DFT results

| compound | space group | system | theory | result | experiment |
|---|---|---|---|---|---|
| lanthanum orthoferrite (LaFeO₃) | - | - | r2SCAN+U | shear modulus 85 GPa; Young's modulus 219 GPa | Young's modulus 213 GPa (ceramic) |
| TlBrF | Pm | - | HSE06+D3 | volume 25.5 Å³/atom | - |
| YMg₅Pd₆ | Cmmm | - | r2SCAN | formation energy -0.73 eV/atom | - |
| Zr₃Ru₄In | Im3̄m | (100) face | r2SCAN | surface energy 2.43 J/m2 | - |
| Zr₅BN₄ | I4/m | neutral vacancy on the N sublattice (V_N) | r2SCAN with the RPA's correction | energy of a vacancy of N with the RPA's correction 3.48 eV | - |
| Cu2CdSnSe3S | Cm | - | HSE06 | volume 24.0 Å³/atom | - |
| Ti₂Ta₄Nb₅ | P1̄ | - | r2SCAN+rVV10 | volume 17.7 Å³/atom | - |
| Hg₂MoO₃(SeO₃) | Pbcm | - | DD-r2SCANH with spin-orbit coupling | calculated band gap 3.63 eV | - |
| Sr₂Cu₃Ge₅ | Ibam | - | r2SCAN | magnetic moment 0.00 μB/atom | - |
| PrCr2Al20 | Fd-3m | - | r2SCAN | formation energy -0.14 eV/atom | - |
| PbTi9O20 | C2/m | - | r2SCAN | formation energy -3.06 eV/atom | - |
| FeB-type YPt | - | (001) face | r2SCAN+rVV10 | work function 3.27 eV | - |
| Hf₃CuN | Cmcm | neutral vacancy on the N sublattice (V_N), N-rich | r2SCAN | formation energy 4.72 eV | - |
| PtSiSb | Pbca | - | HSE06 with spin-orbit coupling where it matters, at 300 K | density-of-states mass of the holes in HSE06 0.75 mₑ | - |
| Mg₄Te₃S | Pmm2 | neutral vacancy on the S sublattice (V_S) | r2SCAN | change of the net moment by a vacancy 0.00 μB | - |
| Sc₂InS₄ | C2/m | (201̄) face | r2SCAN | ionization potential 5.58 eV | - |
| Ag₂HgGeSeS₃ | Pc | - | r2SCAN+rVV10 | magnetic moment 0.00 μB/atom | - |
| Cd₂ScSbO₆ | P2₁/c | - | r2SCAN | magnetic moment 0.00 μB/atom | - |
| Y₂SnTe | I4₁/amd | - | r2SCAN+rVV10 | formation energy -1.30 eV/atom | - |
| Ta₂VC₂ | R3̄m | Se as a dilute alloying solute | PBEsol | heat of solution of Se on C's site 2.37 eV; heat of solution of Se on C's site at saturation 3.49 eV; change of volume by one atom of Se on C's site 12.0 Å³ | - |
| Ra₄GeSiS₈ | Pmc2₁ | - | HSE06 | calculated least direct gap 3.68 eV | - |
| Hg2BeTe3 | Cmc21 | (310) surface | r2SCAN+rVV10 | surface energy 0.30 J/m2 | - |
| BaSrAuGe3 | Fmmm | (012) surface | r2SCAN | work function 3.28 eV | - |
| uvarovite (Ca₃Cr₂Si₃O₁₂) | - | - | r2SCAN+U | magnetic moment 0.00 μB/atom | - |